| Formula | Case | Functional | Remark | Minimum bond distance r_min(O–Zr) [Å] | Distance from O to its farthest bonded Zr neighbor [Å] | Oxygen–silicon bond distance to the adsorbate [Å] |
|---|---|---|---|---|---|---|
| (-111)-oriented monoclinic ZrO₂ after surface hydroxylation (4.5 × 10¹⁴ OH/cm² in bridging sites) | surface O atom (bonded to 3 Zr, and to Si of the adsorbate; 0.9 Å below the adsorbate-free surface's top heavy atom) beside intact adsorbed SiH2I2, coverage 0.75 per nm² | r2SCAN+rVV10 | at best metastable, as a reacted form is lower; a bond of the surface opens | 2.26 | 2.36 | 1.79 |